DFT results

[r2SCAN] hexagonal Y3MnGaS7 [P63, No. 173]: r.m.s. amplitude of thermal vibration of Y along the c-axis at T = 298 K = 0.092 Å, r.m.s. amplitude of thermal vibration of Y transverse to the c-axis at T = 298 K = 0.092 Å, r.m.s. amplitude of thermal vibration of Mn along the c-axis at T = 298 K = 0.094 Å, r.m.s. amplitude of thermal vibration of Mn transverse to the c-axis at T = 298 K = 0.101 Å, r.m.s. amplitude of thermal vibration of Ga along the c-axis at T = 298 K = 0.077 Å, r.m.s. amplitude of thermal vibration of Ga transverse to the c-axis at T = 298 K = 0.092 Å
[r2SCAN+U] tetragonal BiCrWO6 [P42nm, No. 102]: r.m.s. amplitude of thermal vibration of Bi along the c-axis at T = 298 K = 0.067 Å, r.m.s. amplitude of thermal vibration of Bi transverse to the c-axis at T = 298 K = 0.086 Å, r.m.s. amplitude of thermal vibration of Cr along the c-axis at T = 298 K = 0.057 Å, r.m.s. amplitude of thermal vibration of Cr transverse to the c-axis at T = 298 K = 0.064 Å, r.m.s. amplitude of thermal vibration of W along the c-axis at T = 298 K = 0.053 Å, r.m.s. amplitude of thermal vibration of W transverse to the c-axis at T = 298 K = 0.059 Å
[r2SCAN+rVV10] NiSiSe3 [C2/m]: u_rms(Ni) along a at 298 K = 0.139 Å, b-axis RMS displacement of Ni at 298 K = 0.087 Å, r.m.s. amplitude of thermal vibration of Ni along the c-axis at T = 298 K = 0.122 Å, u_rms(Si) along a at 298 K = 0.141 Å, b-axis RMS displacement of Si at 298 K = 0.088 Å, r.m.s. amplitude of thermal vibration of Si along the c-axis at T = 298 K = 0.123 Å
[r2SCAN] monoclinic Na4Cd2Si3O10 [C2/c, No. 15]: u_rms(Na) along a at 298 K = 0.129 Å, b-axis RMS displacement of Na at 298 K = 0.112 Å, r.m.s. amplitude of thermal vibration of Na along the c-axis at T = 298 K = 0.131 Å, u_rms(Cd) along a at 298 K = 0.098 Å, b-axis RMS displacement of Cd at 298 K = 0.090 Å, r.m.s. amplitude of thermal vibration of Cd along the c-axis at T = 298 K = 0.087 Å
[r2SCAN] D011 NiAl3: u_rms(Ni) along a at 298 K = 0.068 Å, b-axis RMS displacement of Ni at 298 K = 0.064 Å, r.m.s. amplitude of thermal vibration of Ni along the c-axis at T = 298 K = 0.075 Å, u_rms(Al) along a at 298 K = 0.085 Å, b-axis RMS displacement of Al at 298 K = 0.084 Å, r.m.s. amplitude of thermal vibration of Al along the c-axis at T = 298 K = 0.083 Å
[r2SCAN] tetragonal RbAuF4 [I4/mcm, No. 140]: r.m.s. amplitude of thermal vibration of Rb along the c-axis at T = 298 K = 0.159 Å, r.m.s. amplitude of thermal vibration of Rb transverse to the c-axis at T = 298 K = 0.160 Å, r.m.s. amplitude of thermal vibration of Au along the c-axis at T = 298 K = 0.140 Å, r.m.s. amplitude of thermal vibration of Au transverse to the c-axis at T = 298 K = 0.146 Å, r.m.s. amplitude of thermal vibration of F along the c-axis at T = 298 K = 0.245 Å, r.m.s. amplitude of thermal vibration of F transverse to the c-axis at T = 298 K = 0.225 Å
[r2SCAN] monoclinic PuH2CP2O6 [C2/m, No. 12]: u_rms(Pu) along a at 298 K = 0.075 Å, b-axis RMS displacement of Pu at 298 K = 0.071 Å, r.m.s. amplitude of thermal vibration of Pu along the c-axis at T = 298 K = 0.071 Å, u_rms(H) along a at 298 K = 0.178 Å, b-axis RMS displacement of H at 298 K = 0.151 Å, r.m.s. amplitude of thermal vibration of H along the c-axis at T = 298 K = 0.163 Å
[r2SCAN] trigonal AlSiO3 [P-31m, No. 162]: r.m.s. amplitude of thermal vibration of Al along the c-axis at T = 298 K = 0.070 Å, r.m.s. amplitude of thermal vibration of Al transverse to the c-axis at T = 298 K = 0.053 Å, r.m.s. amplitude of thermal vibration of Si along the c-axis at T = 298 K = 0.052 Å, r.m.s. amplitude of thermal vibration of Si transverse to the c-axis at T = 298 K = 0.054 Å, r.m.s. amplitude of thermal vibration of O along the c-axis at T = 298 K = 0.071 Å, r.m.s. amplitude of thermal vibration of O transverse to the c-axis at T = 298 K = 0.060 Å
[r2SCAN] ScAlWO6 [P-31c]: r.m.s. amplitude of thermal vibration of Sc along the c-axis at T = 298 K = 0.065 Å, r.m.s. amplitude of thermal vibration of Sc transverse to the c-axis at T = 298 K = 0.075 Å, r.m.s. amplitude of thermal vibration of Al along the c-axis at T = 298 K = 0.075 Å, r.m.s. amplitude of thermal vibration of Al transverse to the c-axis at T = 298 K = 0.060 Å, r.m.s. amplitude of thermal vibration of W along the c-axis at T = 298 K = 0.065 Å, r.m.s. amplitude of thermal vibration of W transverse to the c-axis at T = 298 K = 0.053 Å
[r2SCAN] hexagonal La3CoGaS7 [P63, No. 173]: r.m.s. amplitude of thermal vibration of S along the c-axis at T = 298 K = 0.100 Å, r.m.s. amplitude of thermal vibration of S transverse to the c-axis at T = 298 K = 0.096 Å
[r2SCAN] tetragonal ErVO4 [I41/amd, No. 141]: r.m.s. amplitude of thermal vibration of Er along the c-axis at T = 298 K = 0.063 Å, r.m.s. amplitude of thermal vibration of Er transverse to the c-axis at T = 298 K = 0.069 Å, r.m.s. amplitude of thermal vibration of V along the c-axis at T = 298 K = 0.058 Å, r.m.s. amplitude of thermal vibration of V transverse to the c-axis at T = 298 K = 0.068 Å, r.m.s. amplitude of thermal vibration of O along the c-axis at T = 298 K = 0.085 Å, r.m.s. amplitude of thermal vibration of O transverse to the c-axis at T = 298 K = 0.098 Å
[r2SCAN+U] trigonal Ag2FeAlO4 [P-3m1, No. 164]: r.m.s. amplitude of thermal vibration of Ag along the c-axis at T = 298 K = 0.066 Å, r.m.s. amplitude of thermal vibration of Ag transverse to the c-axis at T = 298 K = 0.093 Å, r.m.s. amplitude of thermal vibration of Fe along the c-axis at T = 298 K = 0.081 Å, r.m.s. amplitude of thermal vibration of Fe transverse to the c-axis at T = 298 K = 0.065 Å, r.m.s. amplitude of thermal vibration of Al along the c-axis at T = 298 K = 0.069 Å, r.m.s. amplitude of thermal vibration of Al transverse to the c-axis at T = 298 K = 0.063 Å